Simulation summary

With r²SCAN with semicore states, we obtain for an O atom (bonded to 2 In and 1 Zn at 1.90 to 2.09 Å) in low-density non-crystalline InGaZnO4 (mass density 4.75 g/cm³) (no defects, quench #7) (remark: such values missed their lab check; a learned potential made the glass) a C_Q (e²qQ/h) of ¹⁷O of 4.84 MHz.